DFT results

When orthorhombic BeSiN₂ (-2.4% axial strain in the [010] direction) is calculated with PET-OMAD-S (machine-learned potential), the E_strained − E_unstrained is 6.420 meV/atom and the uniaxial tensile stress (negative in compression) is -10.46 GPa.